formula  symmetry  functional  result
triclinic InSn5  P-1  r²SCAN  electric field gradient Vzz at In -5.81 ×10²¹ V/m²; EFG asymmetry parameter η at the In site 0.24; magnitude of CQ(In) 109 MHz; highest NQR transition frequency for In 18.0 MHz
monoclinic Y2Ga3Si2  C2/m  r²SCAN  electric field gradient Vzz at Y 2.17 ×10²¹ V/m²; EFG asymmetry parameter η at the Y site 0.60; electric field gradient Vzz at Si 1.74 ×10²¹ V/m²; EFG asymmetry parameter η at the Si site 0.91